When Ag2 Cs2 Se4 Zr1 [C222, no. 21] is calculated with r2SCAN, the volume is 32.3 Å³ per atom.
When Ga1 Ni2 Y4 Zn1 [R-3m, no. 166] is calculated with PBEsol, the bulk modulus is 81 GPa.
We ran LDA on ordered Mg0.8Zn0.2Se0.2Te0.8 [Cm, no. 8] (biaxially strained by +2.25% in the (001) plane) and found that its electron effective mass is 0.15 electron masses.
When Ba1 Cd1 Pd2 [Pmmn, no. 59] (cell parameters taken from BaPd2Ga) is calculated with AM05, the density of states within about 0.2 eV of the Fermi level is 0.388 states/eV per atom.
We ran PBEsol on Pu1 Tl3 [Pm-3m, no. 221] (biaxially strained by +4.5% in the (111) plane) and found that its density of states within about 0.4 eV of the Fermi level is 1.915 states/eV per atom, its largest spin moment on one atom is 5.394 μB and its mean in-plane stress, positive in tension is 3.825 GPa.
When La1 Pd1 Zn1 [Pnma, no. 62] (+2% axial strain in the [001] direction) is calculated with HSE06, the theoretical band gap is 0.00 eV.
We ran RS-DDH on C10 Hg1 Mn2 O10 [P-1, no. 2] (biaxially strained by +4.5% in the (010) plane) and found that its theoretical band gap is 5.01 eV.
When AuCu2GaTe4 [Fmm2] is calculated with r2SCAN-L, the density of states within about 0.4 eV of the Fermi level is 0.549 states/eV per atom.
When Pt4 Si1 [P4/nmm, no. 129] is calculated with GAM, the theoretical band gap is 0.00 eV.
When FeCoPBr [Pmm2] is calculated with r2SCAN+rVV10, the lattice constant a is 3.594 Å, the lattice constant b is 3.666 Å, the lattice constant c is 5.224 Å, the density is 5.444 g/cm³ and the mean distance to the nearest neighbour is 2.188 Å.
When Al1 H1 O5 Se1 [C2/c, no. 15] is calculated with PBEsol+D3(BJ) (remark: doubtful), the hole mass (harmonic mean over directions) is 2.598 m_e.
We ran MACE-MPA-0+D3(BJ) (machine-learned potential) on Cd4Zn4Se7Te [P3m1] and found that its lowest optical phonon at the zone centre (negative if imaginary) is 14.30 cm⁻¹.
When C2 W1 Zr2 [P4/mbm, no. 127] is calculated with LDA+SOC, the formation energy is -0.36 eV per atom.
We ran r2SCAN on Lu6 Se5 [C2/m, no. 12] (+1.6% biaxial (001) strain at constant perpendicular cell length) and found that its density of states within about 0.4 eV of the Fermi level is 0.542 states/eV per atom and its mean in-plane stress, positive in tension is 2.651 GPa.
We ran PBEsol on Al1 Fe1 H6 Na1 [P312, no. 149] (biaxially strained by -1.5% in the (0001) plane) and found that its electron effective mass is 1.06 electron masses.
We ran rVV10 on Co3Al4 [I4/mmm] (+1.5% biaxial strain in the (001) plane) and found that its magnetic moment is 0.39 μB per atom.